DFT results

Task: estimate the r²SCAN result for the (0 0 1) surface of Ga₄NiCa (No. 51) (d_slab = 13.6 Å).
Answer: average nearest-neighbor distance ⟨dNN⟩ 2.541 Å, separation of the film's two opposite outermost atomic planes 12.18 Å and shortest interatomic distance 2.280 Å

Q: What does GGA-PBEsol give for SnCd₂Pd₃Gd₃ (No. 38)?
A: The total magnetic moment per atom is 2.4 μB per atom.

Task: estimate the MACE-MPA-0 (machine-learned potential) result for the (101̄0) surface of Cd₆S₂Se₃Te (No. 157) (d_slab = 19.3 Å).
Answer: surface energy per unit area 0.2 J/m²

Q: What does HSE give for Sb at the Ge position in GeSi₄ (No. 88) (1 out of 8) (remark: doubtful: the k-mesh, or the interpolation on it, may be too coarse)?
A: The calculated widest DOS gap near the Fermi level EF is 1.074 eV.
Measurements on Si0.8Ge0.2 (alloy, amorphous) find an optical gap of 1.62 eV (film, hydrogenated (a-Si1-xGex:H), glow discharge).

Q: What does r²SCAN+D3(BJ) give for a neutral Ti interstitial in Ti4C2AsP (P-6m2) (32-atom cell, from the pure elements)?
A: The formation energy E_f is 3.6 eV.

Q: What does vdW-DF2 give for Se substituting for Sb in SrCdSbBr (R-3m) (1 in 8) (remark: doubtful: it includes the strain energy of another functional's geometry)?
A: The ΔE_sub is -0.7 eV.

Task: estimate the GGA-PBEsol result for Pd at the Al position in Al₆Ge₅ (No. 167) (1 out of 24).
Answer: ΔE_sub 0.0 eV

Q: What does PET-OMAD-S (machine-learned potential) give for the (112̄0) surface of LuNaSe₂ (No. 166) (d_slab = 10.0 Å)?
A: The surface energy per unit area is 0.7 J/m².